DFT results

OH adsorbed on fluorinated wurtzite ZnO(0001), with 5.6 bridging F per nm², coverage 0.92 per nm², intact | r2SCAN+rVV10 (remark: the program warned about an electronic state; a self-trapped state could be lower; the gap nearly closes, so it's sensitive to the cell and method; the slab has an unscreened polarization field) | d_min(O_ads-Zn_surf): 2.09 Å | largest change in O-H bond length on adsorption: -0.011 Å